First-principles data

hydroxylated m-ZrO₂(1̄11) with 4.5 bridging OH/nm², reaction O-H* + Ru(EtCp)2 → O-Ru(EtCp)* + EtCpH (Ru(EtCp)2 = bis(ethylcyclopentadienyl)ruthenium) at a full inhibitor layer of (dimethylamino)trimethylsilane (bound by SiMe3(NMe2) + H* → SiC3H9* + C2H7N; 3.0 per nm²), 1.33 nm² cell, gas at 10 Pa
functional: transition-state theory on ωB97M-V//r2SCAN+rVV10
remark: not checked against measurements; from a constrained structure, not a true saddle; with estimated vibrations
activation energy of the reaction from the adsorbed state, from the local Arrhenius slope at 250 °C: 6.27 eV
log k (base 10, k in s⁻¹) for the surface reaction from the adsorbed state at 250 °C: -47.9
base-10 logarithm of the reactive sticking coefficient, 250 °C: -60.6